Computed values

Compound  Symmetry  Case  Theory  Remark  Result
Cr4CoNiB4  Pmmm  -  revTPSS  -  density of states within about 0.2 eV of the Fermi level 0.664 states/eV per atom
ZrAl3-type InPd3  I4/mmm  +1.5% [001] uniaxial strain, lateral dimensions fixed  r²SCAN  doubtful: the average over energy may be far from the value at the Fermi level itself, and can even change the other way  density of states within about 0.2 eV of the Fermi level 0.361 states/eV per atom
ScNb4Fe5  P4/mmm  -  TPSS  -  density of states within about 0.2 eV of the Fermi level 0.762 states/eV per atom; spin polarisation near the Fermi level 63.27 %; largest spin moment on one atom 1.425 μB
TlDySe2  R-3m  -  GGA-PBEsol  doubtful  density of states within about 0.2 eV of the Fermi level 1.608 states/eV per atom
Hf4ZnGaN2  P-6m2  +1% uniaxial strain along [11-20]  GGA-PBEsol  -  density of states within about 0.2 eV of the Fermi level 0.307 states/eV per atom; energy relative to the unstrained cell 1.053 meV/atom; uniaxial stress, positive in tension 2.348 GPa
Sn2In3Cu4Sb  P3m1  -  GGA-PBEsol  -  density of states within about 0.2 eV of the Fermi level 0.349 states/eV per atom
Co2IrNb  Amm2  -  GGA-PBEsol  -  density of states within about 0.2 eV of the Fermi level 0.789 states/eV per atom
UNi2Si2  P4/nmm  -  HSE  not the ground state  density of states within about 0.2 eV of the Fermi level 0.319 states/eV per atom; spin polarisation near the Fermi level 2.35 %; largest spin moment on one atom 1.929 μB
CuIrO4  Cmmm  -  GGA-PBEsol  -  density of states within about 0.2 eV of the Fermi level 0.702 states/eV per atom; spin polarisation near the Fermi level 20.99 %; largest spin moment on one atom 0.109 μB
PtKH3  P63/mmc  -  GGA-PBEsol  doubtful  density of states within about 0.2 eV of the Fermi level 0.084 states/eV per atom
InFe3  Fm-3m  -  GGA-PBEsol  -  density of states within about 0.2 eV of the Fermi level 1.089 states/eV per atom; mean Fermi velocity 2.525 10⁵ m/s; spin polarisation near the Fermi level -56.57 %; elastic constant C11 142.5 GPa; elastic constant C12 153.9 GPa; elastic constant C44 79.21 GPa
LuSmSi  I4/mmm  -  GGA-PBEsol  -  density of states within about 0.2 eV of the Fermi level 4.224 states/eV per atom; spin polarisation near the Fermi level 92.54 %; largest spin moment on one atom 5.478 μB